Simulation summary

Crystal & Symmetry & Functional & Specific heat c$_{v}$ at 298 K [J/(g K)] \\
\hline
Gd$_{2}$IrO$_{6}$ & P2$_{1}$2$_{1}$2$_{1}$ & DFT-r2SCAN & 0.291 \\
Ba$_{2}$ZnO$_{3}$ & C2/c & DFT-r2SCAN & 0.341 \\
RbTlSiS$_{3}$ & C2/m & r²SCAN+rVV10 & 0.324 \\
Ca$_{2}$AsI & R$\bar{3}$m & r²SCAN+rVV10 & 0.339 \\